DFT results

HSE06 run on hexagonal PdSrAs in P6_3/mmc, Ag_Pd defect, 1 in 8 (remark: doubtful) finished: near-Fermi-level density of states (DOS, window half-width ≈ 0.4 eV) = 0.327 states/eV per atom
rev-vdW-DF2 run on rhombohedral Sn4Ni3 in R-3m, Va_Sn (q = 0) defect (10-fold site), 28-atom cell finished: near-Fermi-level density of states (DOS, window half-width ≈ 0.4 eV) = 0.461 states/eV per atom
r2SCAN run on tetragonal Pd2Fe5MnTi8 in I4/mmm (remark: doubtful) finished: near-Fermi-level density of states (DOS, window half-width ≈ 0.4 eV) = 0.646 states/eV per atom, spin polarization around the Fermi energy = 11.88 %, largest local magnetic moment (spin contribution) = 1.466 μB
HSE03 run on tetragonal Ga2PdCaGe in I4mm, B_i (q = 0) defect, 25-atom cell finished: near-Fermi-level density of states (DOS, window half-width ≈ 0.4 eV) = 0.211 states/eV per atom
LAK run on cubic Ti4C3N in Pm-3m, Va_Ti (q = 0) defect (next to 6 C), 32-atom cell finished: near-Fermi-level density of states (DOS, window half-width ≈ 0.4 eV) = 0.245 states/eV per atom
HSE06 run on tetragonal NiLaO2 in P4/mmm, Rh_Ni defect, 1 in 8 finished: near-Fermi-level density of states (DOS, window half-width ≈ 0.4 eV) = 0.043 states/eV per atom, spin polarization around the Fermi energy = 34.05 %, net spin magnetic moment per cell = 6.821 μB, largest local magnetic moment (spin contribution) = 1.040 μB
PBEsol run on InGaSb2 in R3m, Pb substituting for In (site 2 of 2), 1 in 8 finished: near-Fermi-level density of states (DOS, window half-width ≈ 0.4 eV) = 0.138 states/eV per atom
r2SCAN run on A15 PtNb3, Ni_Pt defect, 1 in 8 finished: near-Fermi-level density of states (DOS, window half-width ≈ 0.4 eV) = 1.049 states/eV per atom
rMS-RPBEl run on tetragonal Au2Nb3 in I4/mmm finished: near-Fermi-level density of states (DOS, window half-width ≈ 0.4 eV) = 0.639 states/eV per atom
PBEsol run on C15 Ni2Gd, Va_Gd (q = 0) defect, 24-atom cell finished: near-Fermi-level density of states (DOS, window half-width ≈ 0.4 eV) = 0.824 states/eV per atom, spin polarization around the Fermi energy = 4.44 %, net spin magnetic moment per cell = 49.4 μB, largest local magnetic moment (spin contribution) = 6.992 μB
PBEsol run on orthorhombic Zn4Pt3La2Mg in C222, Hg_Zn defect (site 1 of 3), 1 in 12 finished: near-Fermi-level density of states (DOS, window half-width ≈ 0.4 eV) = 0.509 states/eV per atom
HSE12 run on triclinic Cu3Pt5 in P1, Va_Pt (q = 0) defect (site 4 of 5), 24-atom cell finished: near-Fermi-level density of states (DOS, window half-width ≈ 0.4 eV) = 0.475 states/eV per atom